[LDA] Ba2IrO4 (space group I4/mmm), +0.5% isotropic strain within the (110) plane: density of states within about 0.2 eV of the Fermi level = 0.541 states/eV per atom
[LDA] TiRu3B (space group Pm-3m): density of states within about 0.2 eV of the Fermi level = 0.577 states/eV per atom